Simulation summary

Hf3NbO8 (#65); r2SCAN; ρ 9.921 g cm⁻³; average nearest-neighbor distance ⟨dNN⟩ 2.170 angstrom; unit-cell parameter a 7.116 angstrom; lattice constant b 10.03 angstrom; unit-cell edge length c 3.547 angstrom; ⟨dNN⟩ (Nb site, 8-fold coordination) 2.166 angstrom